According to r2SCAN meta-GGA, Ag3O (P-31m) has a width of the hyperbolic range of photon energy of 0.00 eV, a chroma C* of 4, a lightness L* of 69, a redness a* of 0.00, a yellowness b* of -4 and a least plasma energy over polarisations of 1.60 eV.